First-principles data

Within r2SCAN+SOC, Au1 Ba2 O6 Sc1 (Fm-3m) is found to have an energy separation of the spin-split valence bands of 0.00 meV, a spin-splitting coefficient α_VB of 0.00 eV Å, a SOC-induced conduction-band spin splitting of 0.00 meV and a CB spin-splitting coefficient α of 0.00 eV Å. SrSnOTe (Pbcm) was studied in r2SCAN+SOC, where its energy separation of the spin-split valence bands equals 0.00 meV, its spin-splitting coefficient α_VB equals 0.00 eV Å, its SOC-induced conduction-band spin splitting equals 0.00 meV and its CB spin-splitting coefficient α equals 0.00 eV Å.